{"formula": "MnFr2F5", "sg": "P4/mmm, No. 123", "xc": "r2SCAN+U", "average electron effective mass [m_0]": 11.00}
{"formula": "SnRbCsF4", "sg": "I4mm, No. 107", "xc": "r2SCAN+rVV10", "average electron effective mass [m_0]": 0.60}
{"formula": "β′-Mo3Gd2O12", "xc": "DFT (r2SCAN)", "average electron effective mass [m_0]": 3.20}
{"formula": "AgF2", "sg": "Cmce, No. 64", "xc": "DFT (r2SCAN)", "average electron effective mass [m_0]": 1.90}
{"formula": "HgNaCsSe2", "sg": "Cmme, No. 67", "xc": "r2SCAN+rVV10", "average electron effective mass [m_0]": 0.39}
{"formula": "Zr2EuRaO6", "sg": "P4/mmm, No. 123", "xc": "DFT (r2SCAN)", "average electron effective mass [m_0]": 0.53}
{"formula": "C12H6Br4", "sg": "C2/c", "xc": "r2SCAN+rVV10", "average electron effective mass [m_0]": 1.80}
{"formula": "RbCmS4", "sg": "P4/nbm, No. 125", "xc": "r2SCAN+rVV10", "average electron effective mass [m_0]": 0.75}
{"formula": "VNiO4", "sg": "C2/m, No. 12", "xc": "hybrid DFT (HSE06)", "average electron effective mass [m_0]": 0.69}
{"formula": "Li4CoPtO6", "sg": "C2", "xc": "r2SCAN+U", "average electron effective mass [m_0]": 1.70}
{"formula": "PuP2O6F2", "sg": "C2/m, No. 12", "xc": "r2SCAN+rVV10", "average electron effective mass [m_0]": 16.00}
{"formula": "ordered Ga0.75Al0.25N", "sg": "P-43m, No. 215", "xc": "DFT (r2SCAN)", "average electron effective mass [m_0]": 0.23}